Zn2Si3O8 (space group C2/m), N substituting for O (site 1 of 4), 1 in 24 by r²SCAN → lattice constant a 11.42 Å, lattice constant b 2.765 Å, lattice constant c 9.570 Å, mean distance from the doped site to its 3 nearest neighbours 1.854 Å, change in volume per atom 0.424 %
Ti₃Ta₂NbGeSi₂ (space group No. 38) by vdW-DF2 → formation energy -0.38 eV per atom
HfNb₂IrO₈ (space group No. 65) by r²SCAN → lattice constant a 6.787 Å, lattice constant b 6.818 Å, lattice constant c 6.098 Å
Cd2SeTe (space group Cm), I substituting for Se (site 4 of 4), 1 in 8 by HSE → theoretical widest gap near the Fermi level 1.001 eV, theoretical gap between filled and empty levels 0.000 eV
Lu2Ni2Sn (space group P4/mbm) by MS0 → density of states within about 0.4 eV of the Fermi level 0.597 states/eV per atom
CaRhGa₃ (space group No. 107), neutral Ga-site vacancy (VGa) (8-fold site), 25-atom supercell, referenced to the pure elements by rMS-RPBEl (remark: doubtful: it includes the strain energy of another functional's geometry) → formation energy 1.53 eV
γ-H₄NI by r2SCAN+D3(BJ) → lattice constant a 6.081 Å, lattice constant c 4.337 Å; vs experimental value: a = 4.315 Å (tetragonal CsCl type, below -42 C)
Ti₃MoC₃N (space group No. 160) by PET-OMat-S (machine-learned potential) → shear modulus (Hill average) 175.6 GPa, Young's modulus (Hill average) 432.7 GPa, elastic constant C11 499.1 GPa, elastic constant C12 146.2 GPa, elastic constant C13 164.4 GPa, elastic constant C33 477.4 GPa
Hf5ZrCoIn2 (space group Amm2) by r²SCAN → volume 20.8 Å³ per atom
Ti₆Al₂O (space group No. 164) by vdW-DF-C09 (remark: doubtful: it includes the strain energy of another functional's geometry) → formation energy -0.93 eV per atom
Hg2Zn3Se4Te (space group Imm2) by Stillinger-Weber (force field) (remark: without LO-TO splitting) → highest zone-center phonon 323 cm⁻¹
titanium trialuminide (space group No. 139) by GGA-PBEsol → density of states within about 0.4 eV of the Fermi level 0.385 states/eV per atom
TaPd₆Al (space group No. 123), neutral Ta-site vacancy (VTa), 32-atom supercell, referenced to the pure elements by LAK (remark: doubtful: it includes the strain energy of another functional's geometry) → formation energy 1.45 eV
SrCrMn₂F₈ (space group No. 65), (100) slab, film thickness 3.5 Å by HSE (remark: not the ground state) → theoretical band gap 0.55 eV
Nb₄V₂Mo₃ (space group No. 164), (101̄0) slab, film thickness 11.6 Å by HISS → work function 3.93 eV
lanthanum scandate (space group No. 187) by r²SCAN → lattice constant a 5.979 Å, lattice constant c 3.011 Å